transition-state theory on PBEsol with r²SCAN+rVV10's prefactor predicts that an adsorbed Ti monomer on compressively strained Au(111) (3%, biaxial) (remark: not checked against measurements; the adatom is metastable, as it's lower once it enters or rearranges the surface; the prefactor is assumed, and may be tenfold off) has an exchange rate per path with a surface atom at 25 °C of 15000 s⁻¹, an exchange rate per path with a surface atom at 100 °C of 690000 s⁻¹, an exchange rate per path with a surface atom at 250 °C of 5.3e+07 s⁻¹ and an exchange rate per path with a surface atom at 400 °C of 6e+08 s⁻¹.
RPBE//rev-vdW-DF2 gives Hf(HF)(NH)F2 adsorbed on Hf/N-terminated HfN(100) (remark: the same calculation in rev-vdW-DF2 missed its lab check; some starts fell apart, so it may be short-lived) an E_f (vs. Hf(s), HF(g), NH3(g), H2(g)) of -4.86 eV.
DFT-r2SCAN predicts that interstitial-type H defect near the boundary of non-crystalline Al2O3 on non-crystalline SiO2 (amorphous SiO2 layer, 3.6 Å away from interface 1, bonded to 1 oxygen when the charge is +1 and to 1 silicon when it is -1, Fermi level at the top of the valence band of amorphous Al2O3, with respect to H2 molecules) (remark: one site in one model; not checked against measurements) has an E_form(q = 0) of 2.26 eV.
r²SCAN+rVV10//rev-vdW-DF2 predicts that Rh(C2H4)2Cp adsorbed on Rh(211) precovered with 1.7 (Cp) per nm² (lateral cell area: 1.78 nm²) (remark: the same calculation in rev-vdW-DF2 missed its lab check on clean surfaces; the search may have missed a lower arrangement of the layer; the slab's lower magnetic state isn't used) has a formation energy (against Rh(C2H4)2Cp(g)) of -3.27 eV and a weakening of adsorption relative to the clean surface (positive if weaker) of 0.22 eV.
PBE0-D3(BJ)//ωB97X-D3(BJ) predicts that the pre-reaction complex of the gas-phase oxidative addition Ir(Me-amd)(CO) + CH3OH → IrH(Me-amd)(CH3O)(CO) (singlet; Me-amd: N,N'-dimethylacetamidinate) (remark: not checked against measurements) has a relative enthalpy ΔH at 298 K (isolated reactants taken as zero) of -110.9 kJ mol⁻¹.
r²SCAN+rVV10 gives a short-circuited Cr(110)/HfO2(001)/Cr(110) capacitor with a polar Pca2_1 film (8 cation layers in the film, Cr (bcc, Im-3m) strained to the film's in-plane lattice, sharp-interface monodomain model, P defined with respect to cubic fluorite) (remark: not checked against measurements) a second in-plane principal strain ε2 of the electrode lattice-matched to the film (tension positive) of -1.9 % and an upper principal value of the electrode's lattice-mismatch strain when fitted to the film (positive if stretched) of 5.4 %.
RPBE//r²SCAN+rVV10 predicts that the etch step (*N)SiF3 + HF(g) + HF(g) → *NH + HF(g) + SiF4(g) (HF breaking the last Si-N back bond, with a second HF as the proton's relay; once the site has reacted with 2 HF; the site also has a dative bond to *NH2) on a-Si3N4 surface model with 4.3 NH2 sites and 4.3 NH sites per nm² (initial d(Si–F) = 1.61, 1.61 and 1.63 Å, d(Si–N) = 1.73 and 2.15 Å at the reacting Si, 1.73 Å bond cleaved, 1.16 nm² supercell) (remark: not checked against measurements; one patch of a glass that a learned potential made; one site of one small amorphous model; the surface is metastable, as it has a lower form) has an E_coads (both molecules before reaction, negative when bound) of -0.79 eV.
ωB97X-D3(BJ) gives gaseous Ru(SiF3)F4 (remark: a species has a lower, rearranged form) an electric dipole magnitude of 0.63 D.
r²SCAN on r²SCAN+rVV10 geometries gives a Mg atom (in C5H5Mg; bonded to 5 C, and to 3 O of the surface) of the adsorbed product of the step O-H* + MgCp2 → O-Mg(C5H5)* + CpH on hydroxylated anatase TiO2(001) slab with 4.7 terminally bound OH per nm² of surface (0.78 nm⁻² coverage) (remark: the real surface's full reconstruction is left out; the product may have lower forms) a ground-state Bader charge of Mg of 1.69 e, a q_Bader(Mg) with the core hole (hole charge included) of 2.25 e and a number of electrons gained by the adsorbate on core-hole formation from Bader analysis, which overestimates the charge transfer of 0.21.
RPBE on r²SCAN+rVV10 geometries predicts that 1T-SnS2 monolayer, free-standing, with one top-side S point vacancy and one Ta atom (remark: the same calculation in r2SCAN+rVV10 missed its lab check; may not be converged; at its deepest site the atom has taken the place of one Sn, which it pushed off) has a −ΔE_ads at the most stable site, relative to the free atom of 8.51 eV and a ΔE at the most stable site, relative to an adatom on the defect-free sheet of -1.93 eV.
r²SCAN+rVV10 gives the etch step (*Si)GeCl3 + *Ge-Cl → *Si + *Ge + GeCl4(g) (GeCl4 leaving, with a neighbour's Cl; once the site has reacted with 2 Cl2) on Si0.5Ge0.5(100)-(2×1), with one Cl on each dimer atom (at the Ge that starts bonded to Cl at 2.18, Cl at 2.18, Cl at 2.19, Cl at 2.78 and Si at 2.53 Å, whose 2.53 Å bond breaks, 1.22 nm² cell) (remark: includes the strain of a crowded layer; one random arrangement of the alloy; the saddle covers only a later part of the step; so low a frequency is only rough) a lower-bound value of the transition structure's imaginary frequency of 182 cm⁻¹.
DFT-r2SCAN gives an O atom (bonded to 2 In and 2 Ga; 2.57 Å from the defect) at an O vacancy holding one H (charge -1; as H on metal; the missing O was bonded to 2 In and 1 Ga; nearest metals Ga at 1.5 Å, In at 2.0 Å, In at 2.6 Å, In at 3.2 Å and Ga at 3.2 Å) in amorphous In-Ga-O with In:Ga = 2:1 (remark: not checked against measurements; a learned potential made the glass; it may ionize in a larger cell; metals trap two of the electrons, and in HSE06 such forms are almost never as stable as charge +1; without the cell's charged background, about 0.2 eV higher per unit of positive charge; with the core hole its sign may differ) an O 1s binding energy shift without final-state effects, relative to the O average in the defect-free film of 0.38 eV and an initial-state O 1s core-level shift (CLS) from the same atom's binding energy in the pristine structure of -0.14 eV.